Simulation summary

rhombohedral ordered Hf₀.₂₅Zr₀.₇₅S₂ [R3̄m]
functional: r2SCAN+rVV10
mean on site force constant (Hf): 183 N/m
mean on site force constant (Zr): 175 N/m
mean on site force constant (S): 130 N/m

orthorhombic SnBr₂ [Pnma]
functional: r2SCAN+rVV10
mean on site force constant (Sn): 58 N/m
mean on site force constant (Br): 47 N/m

monoclinic Cu₂NiO₂ [C2/c]
functional: r2SCAN+U
mean on site force constant (Cu): 170 N/m
mean on site force constant (Ni): 199 N/m
mean on site force constant (O): 239 N/m

MgZrPt2Bi2 [I-42d]
functional: r2SCAN
mean on site force constant (Mg): 58 N/m
mean on site force constant (Zr): 169 N/m
mean on site force constant (Pt): 138 N/m
mean on site force constant (Bi): 152 N/m

orthorhombic La₃Ni [Pnma]
functional: r2SCAN
mean on site force constant (La): 44 N/m
mean on site force constant (Ni): 30 N/m

orthorhombic Mg₃Fe₂O₇ [Cmc2₁]
functional: r2SCAN+U
mean on site force constant (Mg): 149 N/m
mean on site force constant (Fe): 366 N/m
mean on site force constant (O): 191 N/m

monoclinic ordered NbTe₀.₅S₁.₅ [Pm]
functional: r2SCAN+rVV10
mean on site force constant (Nb): 227 N/m
mean on site force constant (Te): 136 N/m
mean on site force constant (S): 151 N/m

monoclinic Mn₂Si(P₂O₇)₂ [C2/c]
functional: r2SCAN+U
mean on site force constant (Mn): 139 N/m
mean on site force constant (Si): 782 N/m
mean on site force constant (P): 1039 N/m
mean on site force constant (O): 396 N/m

monoclinic Cu₂HgSiSeS₃ [Cm]
functional: r2SCAN
mean on site force constant (Cu): 58 N/m
mean on site force constant (Hg): 67 N/m
mean on site force constant (Si): 257 N/m
mean on site force constant (Se): 148 N/m
mean on site force constant (S): 156 N/m

tetragonal LaUO₂Cl₂ [P4mm]
functional: r2SCAN+U
mean on site force constant (La): 186 N/m
mean on site force constant (U): 182 N/m
mean on site force constant (O): 135 N/m
mean on site force constant (Cl): 56 N/m

Mg2MnHfO6 [R3]
functional: r2SCAN+U
mean on site force constant (Mg): 171 N/m
mean on site force constant (Mn): 439 N/m
mean on site force constant (Hf): 381 N/m
mean on site force constant (O): 219 N/m

LiClO4·H2O [C2/c]
functional: r2SCAN
mean on site force constant (Li): 43 N/m
mean on site force constant (H): 286 N/m
mean on site force constant (Cl): 1344 N/m
mean on site force constant (O): 402 N/m